DFT results

DFT (r2SCAN) gives Ba₄Bi₃SbO₁₀ (space group P1, no. 1) a theoretical density of 7.190 g/cm3, an average nearest-neighbor distance ⟨d_NN⟩ of 2.176 Å, a cell parameter a of 6.132 Å, a cell parameter along the b axis of 7.364 Å, a c-axis length of 7.543 Å and an avg. distance from Bi to its 4 NNs of 2.227 Å.
DFT (r2SCAN) predicts that Ta₃S (space group Pm3̄n, no. 223) has a theoretical density of 14.56 g/cm3, an average nearest-neighbor distance ⟨d_NN⟩ of 2.615 Å, a cell parameter a of 5.080 Å and an avg. distance from S to its 12 NNs of 2.840 Å.
DFT (r2SCAN) gives GeHfO₄ (space group Cmmm, no. 65) a theoretical density of 7.963 g/cm3, an average nearest-neighbor distance ⟨d_NN⟩ of 1.931 Å, a cell parameter a of 6.498 Å, a cell parameter along the b axis of 6.638 Å, a c-axis length of 3.047 Å and an average Hf-site bond length (6 nearest neighbors) of 2.066 Å.
DFT-PBEsol predicts that LuGaSe₂ (space group Pm, no. 6) has a theoretical density of 8.129 g/cm3, an average nearest-neighbor distance ⟨d_NN⟩ of 2.620 Å, a cell parameter a of 3.871 Å, a cell parameter along the b axis of 4.013 Å, a c-axis length of 5.630 Å and a lattice parameter β (conventional cell) of 109.9 deg.
DFT-PBEsol predicts that Ta₂NbGa₂ (space group P4/mbm, no. 127) has a theoretical density of 12.13 g/cm3, an average nearest-neighbor distance ⟨d_NN⟩ of 2.552 Å, a cell parameter a of 6.840 Å, a c-axis length of 3.478 Å and an average Ga-site bond length (9 nearest neighbors) of 2.654 Å.
DFT-PBEsol gives Na₂MnSnSTe₃ (space group Cm, no. 8) a theoretical density of 4.422 g/cm3, an average nearest-neighbor distance ⟨d_NN⟩ of 2.599 Å, a cell parameter a of 7.814 Å, a cell parameter along the b axis of 8.734 Å, a c-axis length of 7.300 Å and a lattice parameter β (conventional cell) of 107.0 deg.
hybrid DFT (HSE06) gives Cs₄Pt₂S₂TeSe (space group Cm, no. 8) a theoretical density of 6.075 g/cm3, an average nearest-neighbor distance ⟨d_NN⟩ of 2.889 Å, a cell parameter a of 8.783 Å, a cell parameter along the b axis of 10.83 Å, a c-axis length of 7.624 Å and a lattice parameter β (conventional cell) of 116.0 deg.
DFT-PBEsol gives Na₃CuCl₄ (space group I4̄2m, no. 121) a theoretical density of 2.181 g/cm3, an average nearest-neighbor distance ⟨d_NN⟩ of 2.444 Å, a cell parameter a of 6.010 Å, a c-axis length of 11.56 Å and an average Na-site bond length (4 nearest neighbors) of 2.668 Å.
DFT (r2SCAN) predicts that Mg₃Sc (space group P6₃/mmc, no. 194) has a theoretical density of 2.144 g/cm3, an average nearest-neighbor distance ⟨d_NN⟩ of 3.152 Å, a cell parameter a of 6.431 Å, a c-axis length of 5.097 Å and an average Sc-site bond length (12 nearest neighbors) of 3.185 Å.
DFT (r2SCAN) gives Y₂SbTe (space group P4/mmm, no. 123) a theoretical density of 6.002 g/cm3, an average nearest-neighbor distance ⟨d_NN⟩ of 3.090 Å, a cell parameter a of 4.373 Å, a c-axis length of 6.180 Å and an average Y-site bond length (6 nearest neighbors) of 3.092 Å.
DFT (r2SCAN) predicts that HfSnS₄ (space group Cmmm, no. 65) has a theoretical density of 5.158 g/cm3, an average nearest-neighbor distance ⟨d_NN⟩ of 2.506 Å, a cell parameter a of 8.496 Å, a cell parameter along the b axis of 8.621 Å, a c-axis length of 3.740 Å and an average S-site bond length (3 nearest neighbors) of 2.541 Å.
DFT-PBEsol predicts that BaNiSO (space group Cmcm, no. 63) has a theoretical density of 5.717 g/cm3, an average nearest-neighbor distance ⟨d_NN⟩ of 2.199 Å, a cell parameter a of 3.881 Å, a cell parameter along the b axis of 12.16 Å, a c-axis length of 6.010 Å and an average Ni-site bond length (2 nearest neighbors) of 1.918 Å.
DFT (r2SCAN) predicts that Na₃YP₂O₈ (space group C2/m, no. 12) has a theoretical density of 3.325 g/cm3, an average nearest-neighbor distance ⟨d_NN⟩ of 1.747 Å, a cell parameter a of 8.829 Å, a cell parameter along the b axis of 5.598 Å, a c-axis length of 7.029 Å and a lattice parameter β (conventional cell) of 90.31 deg.
DFT (r2SCAN) predicts that Al2ScZn (space group F-43m) has a theoretical density of 4.016 g/cm3, an average nearest-neighbor distance ⟨d_NN⟩ of 2.805 Å, a cell parameter a of 6.477 Å and an average Al-site bond length (8 nearest neighbors) of 2.805 Å.
DFT (r2SCAN) predicts that Zr₃Ti₃C₄ (space group C2, no. 5) has a theoretical density of 5.608 g/cm3, an average nearest-neighbor distance ⟨d_NN⟩ of 2.184 Å, a cell parameter a of 9.504 Å, a cell parameter along the b axis of 5.581 Å, a c-axis length of 6.102 Å and a lattice parameter β (conventional cell) of 121.6 deg.
DFT (r2SCAN) predicts that Mg₃HgO₄ (space group Pmm2, no. 25) has a theoretical density of 5.544 g/cm3, an average nearest-neighbor distance ⟨d_NN⟩ of 2.033 Å, a cell parameter a of 3.561 Å, a cell parameter along the b axis of 4.418 Å, a c-axis length of 6.425 Å and an average Hg-site bond length (5 nearest neighbors) of 2.250 Å.